DFT results

Crystal	Space group	Functional	E_above_hull [meV atom⁻¹]	Cohesive energy of the solid [eV/atom]	Theoretical density [g/cm^3]
CdKLiSe2	No. 156	r2SCAN+rVV10	0.0	3.04	4.09